{"compound": "Co2GaGe", "space_group": "Fm-3m, no. 225", "method": "r²SCAN", "largest local moment [μB]": 0.83, "spontaneous magnetization [T]": 0.36, "modulus of the electron spin polarization P(EF) [%]": 27, "ferromagnetic stabilization energy relative to the lowest competing magnetic order [meV per magnetic atom]": 50}
{"compound": "YWN3", "space_group": "R3c", "system": "(11-26) surface", "method": "r²SCAN", "surface formation energy [J m⁻²]": 1.68}
{"compound": "Hg3SnTe2F6", "space_group": "P-3m1", "method": "HSE06+D3", "average volume per atom [Å³ per atom]": 21.4}
{"compound": "Cs2WO3(TeO3)", "space_group": "P213, no. 198", "method": "HSE", "computed bandgap energy [eV]": 4.91}